MgCdZn2O4 [I-4m2] by PBEsol → shear modulus (Hill average) 68.84 GPa, Young's modulus (Hill average) 181.3 GPa, elastic constant C11 231.9 GPa, elastic constant C12 116.4 GPa, elastic constant C13 132.1 GPa
Pd10Mn [C2/m, no. 12] by PBEsol → density of states within about 0.4 eV of the Fermi level 1.422 states/eV per atom, spin polarisation near the Fermi level 10.13 %, largest spin moment on one atom 3.872 μB
WTa3 [P4/mmm, no. 123] by optB88-vdW → density of states within about 0.4 eV of the Fermi level 1.095 states/eV per atom
Au2Ag8In [C2/m], (001) surface, 6.2 Å film by HSE06 → density of states within about 0.2 eV of the Fermi level 0.290 states/eV per atom
ordered Mg0.5Zn0.5La [P4/mmm, no. 123], Zr substitutional on La (ZrLa), 1 in 16 by PET-OMat-S (machine-learned potential) → substitution energy 0.9 eV
WO3 [P4/nmm] by r2SCAN (remark: doubtful: two programs disagree under PBEsol) → reflectance at 589 nm 25.57 %, refractive index at 589 nm 3.038, extinction coefficient at 589 nm 0.150, extinction coefficient at 193 nm 1.112 [experimental value: WO3 (P21/c): refractive index 2.5 (single crystal, 298 K, mean of principal indices, modified Chaulnes method)]
hexagonal FeBaO3, Co substitutional on Fe (CoFe) (site 2 of 2), 1 in 6 by PBEsol → density of states within about 0.4 eV of the Fermi level 0.298 states/eV per atom, spin polarisation near the Fermi level -35.57 %, net spin moment of the cell 18.9 μB, largest spin moment on one atom 3.449 μB
Al5Ga2Ca2 [P4/mmm, no. 123], neutral Al vacancy (VAl) (12-fold site), 36-atom cell by r2SCAN → mean outward shift of the defect site's first shell of neighbours 0.000 Å, largest shift of a host atom 0.148 Å
ZnN6 [C2, no. 5], As substitutional on Zn (AsZn), 1 in 4 by PBEsol → lattice constant a 11.05 Å, lattice constant b 5.802 Å, lattice constant c 7.940 Å, mean distance from the doped site to its 4 nearest neighbours 2.258 Å, change in volume per atom 5.408 %
Ta2Ge [I4/mcm, no. 140] by vdW-DF-C09 → density of states within about 0.4 eV of the Fermi level 0.604 states/eV per atom
wurtzite AlP [P63mc], (11-20) surface, 11.6 Å film by PBEsol → surface energy 0.9 J/m2
HfSe5 [Cmcm] by LDA → formation energy -0.7 eV/atom
CaYCu2Ga4 [Amm2], (110) surface, 3.6 Å film by r2SCAN → mean distance to the nearest neighbour 2.520 Å, distance between the film's outermost nuclei 3.276 Å, shortest distance between two atoms 2.377 Å
Au8Pd3(100) slab [C2/m, no. 12], 8.6 Å film by HSE06 (remark: doubtful: it includes the strain energy of another functional's geometry) → surface energy 1.2 J/m2
ScAu2Al [Fm-3m] by r2SCAN+D3(BJ) → density of states within about 0.4 eV of the Fermi level 0.387 states/eV per atom
Hf8W4Al11Sn [C2/m] by PBEsol → density of states within about 0.4 eV of the Fermi level 0.619 states/eV per atom